Calculated properties

With DFT (r2SCAN), we obtain for Li8MgNi (P4/nmm) a computed band gap E$_g$ of 0.0 eV.
With hybrid DFT (HSE06), we obtain for LaOSbZn (#129) a computed band gap E$_g$ of 0.6 eV.
Calculations on B$_6$HgMg$_3$O$_{13}$ (#35) with DFT (r2SCAN) yield a computed band gap E$_g$ of 2.9 eV.
With GW (G0W0 from r2SCAN), we obtain for olivine-type Mg$_2$S$_4$Si (start: r²SCAN) a computed band gap E$_g$ of 4.9 eV.
Calculations on L12 GeNi$_3$ with r2SCAN+rVV10 yield a computed band gap E$_g$ of 0.0 eV.
With hybrid DFT (HSE06), we obtain for AgCuZnSiS4 (P21/c) a computed band gap E$_g$ of 2.9 eV.
Calculations on Ba16Sr7PtU8O48 (I4/mmm) with DFT (PBEsol) yield a computed band gap E$_g$ of 1.0 eV.
Calculations on AlFe$_4$Sb$_2$Ta$_3$ (#44) with hybrid DFT (HSE06) yield a computed band gap E$_g$ of 1.1 eV.